Calculated properties

According to DFT (r2SCAN), α-aluminium hydride has a rigidity modulus of 49 GPa and a Young's modulus of 103 GPa. According to r2SCAN+rVV10, thallium(I) selenite (space group P3̄m1, no. 164) has a computed direct band gap of 2.80 eV.